DFT results

Sn2Be15Ge15N32 in P1 | r²SCANh | net magnetic moment 0.00 μB per atom
AgLa15O24 in I4/m, (101) facet | r²SCAN (remark: may be polar) | surface energy 1.06 J/m²
NaCaSb in F-43m | HSE | theoretical band gap 2.20 eV
LiCuCdSiSe2S2 in Pc, S vacancy | the study of a defect in HSE06 (with r²SCAN+rVV10's lattice and size correction) | defect's donor level by HSE06, below the conduction-band bottom 1.81 eV | defect's acceptor level by HSE06, above the valence-band top 1.97 eV | distance of the anion vacancy's deepest level from a band edge, by HSE06 0.59 eV
Mg23SrO24 in Fmmm | HSE | formation energy -2.74 eV per atom
Be4Zn2CdMgTe8 in P1 | HSE06 with spin-orbit coupling where it matters, at 300 K | density-of-states mass of the holes in HSE06 0.47 mₑ
In3SbS2 in Pmn2_1 | r²SCAN+rVV10 | net magnetic moment 0.00 μB per atom
Co6Ge2B in Amm2 | r²SCAN | volume 10.7 Å³ per atom
LaCuSi in P63/mmc, (0001) surface | r²SCAN | surface energy 1.40 J/m²
AlCu3Ho3Si2 in P-62m, (30-31) facet | r²SCAN | work function 3.73 eV
ThB2 in P6/mmm | r²SCAN | formation energy -0.48 eV per atom
ordered Ba0.75Sr0.25O in R-3m | r²SCAN | density 5.79 g/cm³ | energy above competing phases 18 meV/atom | cohesive energy 5.20 eV/atom
Bi4LaK5Te10 in I4_1/a | HSE | theoretical band gap with spin-orbit coupling 1.28 eV
Ir2SrSi2 in P4/nmm | r²SCAN | theoretical band gap 0.00 eV
Ni3Th3Sb4 in I-43d, (110) facet | r²SCAN | adsorption energy of whole CH4 in r2SCAN -0.30 eV
Cd2Sr3As2S2 in R-3m | HSE | theoretical band gap 1.77 eV
TaMgF7 in Imma | HSE | theoretical least direct gap 7.23 eV
ZnNH2F in Pmm2 | r²SCAN+rVV10 | net magnetic moment 0.00 μB per atom
Cu3Ni9Ge4Si2 in P-62m, (10-13) facet, non-spin-polarized | r²SCAN | surface energy 1.45 J/m²
Ti6Ni17Ge4Si3 in I4mm, neutral Ni vacancy | r²SCAN | change of the net moment by a vacancy 0.00 μB
Al4CdAs4Te in I-4 | r²SCAN | electronic permittivity by r2SCAN 8.54
BiTiSbO6 in P312 | r²SCAN+rVV10 | net magnetic moment 0.00 μB per atom
Au2Ru2V3 in I4/mmm, (001) facet | r²SCAN | adsorption energy of whole H2O in r2SCAN -0.22 eV
ZrSb3 in P2_1/m | r²SCAN+D3 | density 7.41 g/cm³ | energy above competing phases 74 meV/atom | states at Fermi level 0.28 per eV per atom
IrYRb3O6 in R-3c | r²SCAN | bulk modulus 52 GPa
PtPd2Rh4 in R-3m | r²SCAN | formation energy 0.02 eV per atom
Al2ZnO4 spinel | r²SCAN | hole self-trapping energy 0.22 eV | depth of the self-trapped hole's level 1.00 eV
HfZnN2 in P3m1 | an optimally tuned hybrid (PBE-based, with a spin-orbit correction) | theoretical excess of the least direct gap over the band gap, by the optimally tuned hybrid 0.33 eV
ZnGa2SnP4 in I-4, interstitial H | r²SCAN (remark: may include the filling of a band) | binding energy of one added H atom -1.71 eV
CuPS in Pnma | r²SCAN | formation energy -0.30 eV per atom
Mo3B2 in P4/mbm, slab: large | r²SCAN (remark: +1.52 eV on another face) | adsorption energy of C by r2SCAN 1.90 eV
UW9O30 in Pmma | HSE | net magnetic moment 0.00 μB per atom